DFT results

At the LAK on r²SCAN geometries level, an O atom (bonded to 1 In, 1 Ga and 2 Zn; 3.18 Å from the defect) at an O vacancy (charge 0; the missing O was bonded to 1 In and 2 Zn; nearest metals Zn at 1.9 Å, In at 1.9 Å, Zn at 2.3 Å, Ga at 2.8 Å and Ga at 3.0 Å) in InGaZnO₄ (amorphous) (remark: such values missed their lab check; a learned potential made the glass) shows a ¹⁷O quadrupole coupling C_Q (eQV_zz/h) of -2.27 MHz.